Formula & Symmetry & Case & Functional & Remark & Strain normal to the shear plane at 45.5% shear strain [%] & Strain normal to the shear plane at 49% shear strain [%] \\
\hline
CaF2 & Fm-3m, no. 225 & cubic fluorite, shear plane (001), shear direction [100], all other σ_ij = 0 & DFT (r2SCAN) & past the first instability in r2SCAN & 7.8 & 9.1 \\